First-principles data

Calculations on the (10-10) surface plane of Ni-Sn compound Ni3Sn in #194 (4.5 Å thick film) with vdW-DF3-opt2 (remark: doubtful: it includes the strain energy of another functional's geometry) yield a surface energy of 1.54 J m-2. With DFT (r2SCAN), we obtain for the (010) surface plane of orthorhombic-I zirconium(IV) oxide (15.1 Å thick film) a surface energy of 1.87 J m-2. Experiment gives ZrO2 (amorphous) a mean surface energy of 0.7 J/m² (surface enthalpy, derived from calorimetric data). Calculations on the (11-20) surface of Au2Cu3InSn6 in R-3 (7.5 Å film) with hybrid DFT (HSE06) (remark: doubtful: it includes the strain energy of another functional's geometry) yield a surface energy of 0.61 J m-2. With r2SCAN+D3(BJ)-ATM, we obtain for the (010) surface plane of BGa4NP4 in #8 (5.4 Å thick film) a surface energy of 0.98 J m-2. With vdW-DF3-opt1, we obtain for the (001) surface plane of TlZnCl3 (thallium zinc chloride) in #12 (4.9 Å thick film) (remark: doubtful: it includes the strain energy of another functional's geometry) a surface energy of 0.12 J m-2. With DFT (r2SCAN), we obtain for the (001) surface plane of Hf-Pd-Al compound HfPd8Al2 in #71 (12.2 Å thick film) a surface energy of 1.60 J m-2. With PET-OMAD-S (machine-learned potential), we obtain for the (10-10) surface plane of Sc-Au-Al compound Sc2AuAl3 in #194 (4.6 Å thick film) a surface energy of 1.35 J m-2. With DFT-PBEsol, we obtain for the (101) surface of YTi2S4I in P4/mmm (12.4 Å film) a surface energy of 0.30 J m-2. Calculations on the (100) surface plane of Nb-W-Mo compound NbW2Mo3 in #65 (9.0 Å thick film) with DFT-PBEsol yield a surface energy of 3.16 J m-2. Calculations on the (110) surface plane of V-Co compound V8Co in #139 (12.3 Å thick film) with GAM (remark: doubtful: it includes the strain energy of another functional's geometry) yield a surface energy of 3.27 J m-2. With DFT-PBEsol, we obtain for the (11-20) surface of Sn2AsTe in R-3m (8.4 Å film) a surface energy of 0.37 J m-2. Calculations on the (110) surface plane of MgNi2H3 (magnesium nickel hydride) in #64 (4.0 Å thick film) with PET-OMat-S (machine-learned potential) yield a surface energy of 0.81 J m-2.